{"formula": "interstitial O at the Σ = 51 asymmetric grain boundary (1 4̄ 0)/(1̄0 2̄ 7) (48.9°) in bcc-Mo", "case": "ML-potential energy ranking 10 of 121 (1 = lowest energy), solute loading 0.81 atoms per nm²", "xc": "r2SCAN", "remark": "the solute changed the boundary's structure", "minimum O-Mo internuclear distance [angstrom]": 2.07, "Bader partial charge on the O solute [e]": -1.25, "V_Voronoi(O solute) [Å3]": 11.4}